First-principles data

At the DFT-LDA level, cubic ordered InSb0.75P0.25 (P-43m, cubic) shows an energy relative to the composition-weighted average of InP and InSb in their F-43m forms of 31.81 meV atom⁻¹.